crystal & symmetry & theory & D(E) averaged from about 0.2 eV below to about 0.2 eV above EF [states/eV per atom] \\
\hline
ZnZr6Sb2 & P-62m, no. 189 & r2SCAN+SOC & 0.543 \\